Computed values

Q: What does r2SCAN+rVV10 give for Lu$_2$CdIn$_4$Sn (I4/mmm, no. 139)?
A: The solar absorptance of a flat surface is 27 %, the −ε$_1$/ε$_2$ at 633 nm is 0.67, the reflectivity at 633 nm is 73 %, the visible light transmittance of a film 10 nm thick is 17 %, the polarization-dependent reflectance difference (633 nm) is 0 points and the average interband ε$_2$ from 800 to 2500 nm is 50.3.

Task: estimate the a learned potential, harmonic, on a structure that the potential relaxed and DFT didn't result for ordered Hf$_{0.75}$Zr$_{0.25}$H (Cmmm, no. 65) (element: H).
Answer: MLIP-predicted lowest ω$_{opt}$(Γ) (< 0 if imaginary) 98 1/cm, maximum phonon frequency at Γ from a machine-learned interatomic potential (no NAC) 1381 1/cm, phonon ω$_{min}$ over cell-doubling q (ML potential, < 0 if imaginary) 60 1/cm, frequency of the most unstable phonon mode with a machine-learned interatomic potential (negative, or 0 if all modes are stable) 0 1/cm, highest phonon frequency from a machine-learned interatomic potential 1392 1/cm and MLIP-predicted mean phonon wavenumber 712 1/cm

Task: estimate the DFT-r2SCAN result for AgAsS$_2$ (Cc, no. 9).
Answer: mass density 4.80 g/cm3 and cohesive energy of the solid 3.05 eV atom⁻¹
Experiment gives AgAsS2 (smithite, C2/c) a density of 4.88 g/cm³ (directly measured on mineral).

Task: estimate the DD-r2SCANH with spin-orbit coupling result for Zn$_2$PF (P2$_1$, no. 4).
Answer: computed energy gap 2.72 eV

Task: estimate the r2SCAN+rVV10 result for Nd$_5$Sb$_3$ (P6$_3$/mcm, no. 193).
Answer: ΔH$_f$ -1.16 eV atom⁻¹

Task: estimate the DFT-r2SCAN result for CaPtCd (P$\bar{6}$2m, no. 189).
Answer: resistivity ρ at 300 K 10.9 μΩ-cm

Task: estimate the perturbation theory (r2SCAN) result for Mg$_2$PoI$_2$ (R$\bar{3}$m, no. 166) (temperature: 300, bands: hse06, carriers: holes, doping: 19).
Answer: clamped-ion permittivity ε$_∞$ used for AMSET transport calculations 5.5

Task: estimate the DFT-HSE06 result for ordered TaO$_2$I$_{0.5}$Cl$_{0.5}$ (Amm2, no. 38).
Answer: computed smallest direct band-gap energy E$_g$,dir 1.89 eV

Task: estimate the DFT-r2SCAN result for Ca$_2$MgN$_2$ (Cmc2$_1$, no. 36) (remark: without LO-TO splitting).
Answer: highest-frequency Γ mode without LO–TO splitting 523 1/cm

Task: estimate the r2SCAN, of the electrons alone, at long wavelengths result for Cu$_4$TiS$_4$ (I$\bar{4}$2m, no. 121).
Answer: n$_{max}$ − n$_{min}$ 0.011 and n 3.045

Q: What does DFT-r2SCAN give for NiAs-type molybdenum mononitride (P6$_3$/mmc, no. 194)?
A: The mass density is 9.12 g/cm3, the E$_{hull}$ (compound itself excluded from the hull) is 62 meV per atom and the electronic density of states at the Fermi level N(E$_F$) is 0.46 per eV per atom.
When MoN (hexagonal) is measured, the density is 9.2 g/cm³ (298 K).

Task: estimate the r2SCAN+rVV10 result for Ba3CTe (P4/mbm).
Answer: total magnetic moment per atom 0.00 μB/atom